Computed values

| compound | symmetry | case | theory | remark | principal HFCC A(⁷⁵As), smallest in magnitude [MHz] | arsenic-75 hyperfine tensor eigenvalue with the middle absolute value [MHz] | ⁷⁵As A-tensor principal value A3 (ordered by increasing magnitude) [MHz] |
|---|---|---|---|---|---|---|---|
| zinc-blende GaAs | F-43m | interstitial C, charge 0, spin 1, about Cs symmetry, nucleus: As with 1 C at 1.84 Å and 2 Ga at 2.41 Å, 1.84 Å from the atom with the most spin | HSE06 | the isotropic part lacks core polarization; in a test radical the isotropic part was over 25% off the all-electron value | -83.0 | -99.8 | 230 |